First-principles data

* monoclinic CuCo(PO₄)₂ (P2₁/m): r2SCAN+U electrons per atom (filled shells, O 2p) 5.0, band centre from the valence band top (filled shells, O 2p) -3.06 eV
* orthorhombic La₄Mg₅Ge₆ (Cmc2₁): r2SCAN electrons per atom (filled shells, Ge 4p) 3.6, band centre from the Fermi level (filled shells, Ge 4p) -1.95 eV
* rhombohedral PbBi₆S₁₀ (R-3m): r2SCAN+rVV10 electrons per atom (filled shells, S 3p) 4.6, band centre from the valence band top (filled shells, S 3p) -2.40 eV
* monoclinic SrLa₅F₁₇ (Cm): r2SCAN electrons per atom (filled shells, La 5d) 0.9, band centre from the valence band top (filled shells, La 5d) -2.10 eV, electrons per atom (filled shells, La 4f) 0.2, band centre from the valence band top (filled shells, La 4f) -1.31 eV, electrons per atom (filled shells, F 2p) 5.5, band centre from the valence band top (filled shells, F 2p) -1.25 eV
* orthorhombic BaEr₂Se₄ (Pnma): r2SCAN+rVV10 electrons per atom (filled shells, Ba 5p) 6.0, band centre from the valence band top (filled shells, Ba 5p) -12.49 eV, electrons per atom (filled shells, Er 5d) 1.8, electrons per atom (filled shells, Se 4p) 4.9, band centre from the valence band top (filled shells, Se 4p) -1.90 eV
* orthorhombic Ta₂NbAu (Cmmm): r2SCAN electrons per atom (filled shells, Ta 5d) 4.0, band centre from the Fermi level (filled shells, Ta 5d) -1.88 eV, electrons per atom (filled shells, Nb 4d) 4.2, band centre from the Fermi level (filled shells, Nb 4d) -1.81 eV, electrons per atom (filled shells, Au 5d) 9.5, band centre from the Fermi level (filled shells, Au 5d) -5.32 eV
* orthorhombic Ba₂MnTe₃ (Pnma): r2SCAN+rVV10 electrons per atom (filled shells, Te 5p) 5.3, band centre from the valence band top (filled shells, Te 5p) -1.68 eV
* monoclinic Mn₄CrTe₈ (C2/m): r2SCAN+rVV10 electrons per atom (filled shells, Te 5p) 4.5, band centre from the Fermi level (filled shells, Te 5p) -3.06 eV
* monoclinic AgIn (P2₁/m): r2SCAN electrons per atom (filled shells, Ag 4d) 9.8, band centre from the Fermi level (filled shells, Ag 4d) -5.27 eV, electrons per atom (filled shells, In 5s) 1.4, band centre from the Fermi level (filled shells, In 5s) -5.23 eV, electrons per atom (filled shells, In 5p) 2.1, band centre from the Fermi level (filled shells, In 5p) -3.41 eV
* PrRu4B4 (I41/acd): r2SCAN electrons per atom (filled shells, Pr 5d) 2.1, band centre from the Fermi level (filled shells, Pr 5d) -2.96 eV, electrons per atom (filled shells, Ru 4d) 7.2, band centre from the Fermi level (filled shells, Ru 4d) -2.71 eV, electrons per atom (filled shells, B 2p) 2.4, band centre from the Fermi level (filled shells, B 2p) -4.03 eV
* tetragonal Ni₂ZnGa (P4/mmm): r2SCAN electrons per atom (filled shells, Ni 3d) 9.0, band centre from the Fermi level (filled shells, Ni 3d) -2.08 eV, electrons per atom (filled shells, Zn 3d) 9.9, band centre from the Fermi level (filled shells, Zn 3d) -7.69 eV, electrons per atom (filled shells, Ga 4s) 1.3, band centre from the Fermi level (filled shells, Ga 4s) -7.71 eV
* orthorhombic Y₂PtCu₃ (Pmm2): r2SCAN electrons per atom (filled shells, Y 4d) 2.1, band centre from the Fermi level (filled shells, Y 4d) -2.67 eV, electrons per atom (filled shells, Pt 5d) 9.1, band centre from the Fermi level (filled shells, Pt 5d) -3.53 eV, electrons per atom (filled shells, Cu 3d) 9.7, band centre from the Fermi level (filled shells, Cu 3d) -3.12 eV
* tetragonal LaSbOSe₂ (P4/nmm): r2SCAN+rVV10 electrons per atom (filled shells, La 5d) 1.3, band centre from the Fermi level (filled shells, La 5d) -3.48 eV, electrons per atom (filled shells, La 4f) 0.2, band centre from the Fermi level (filled shells, La 4f) -2.61 eV, electrons per atom (filled shells, Sb 5s) 1.9, band centre from the Fermi level (filled shells, Sb 5s) -9.06 eV
* monoclinic RbAg₂BrCl₂ (P2₁/m): r2SCAN+rVV10 electrons per atom (filled shells, Rb 4p) 6.0, band centre from the valence band top (filled shells, Rb 4p) -9.32 eV, electrons per atom (filled shells, Ag 4d) 9.9, band centre from the valence band top (filled shells, Ag 4d) -2.28 eV, electrons per atom (filled shells, Br 4p) 5.5, band centre from the valence band top (filled shells, Br 4p) -2.19 eV
* rhombohedral Rb₂AgMoBr₆ (R-3m): r2SCAN+U+rVV10 electrons per atom (filled shells, Br 4p) 5.5, band centre from the valence band top (filled shells, Br 4p) -2.09 eV
* orthorhombic Li₅SbS₄Cl₂ (Amm2): r2SCAN electrons per atom (filled shells, Sb 5s) 1.3, band centre from the valence band top (filled shells, Sb 5s) -10.17 eV, electrons per atom (filled shells, Sb 5p) 2.5, electrons per atom (filled shells, S 3p) 4.9, band centre from the valence band top (filled shells, S 3p) -1.54 eV, electrons per atom (filled shells, Cl 3p) 5.8